crystal & space group & case & functional & calculated electronic band gap [eV] \\
\hline
ordered PbS0.25Se0.5Te0.25 & P4/mmm, tetragonal & - & HSE06 & 0.56 \\
CdGe4Te5 & I4/mmm, tetragonal & in the CdSn4Te5 lattice & WC & 0.00 \\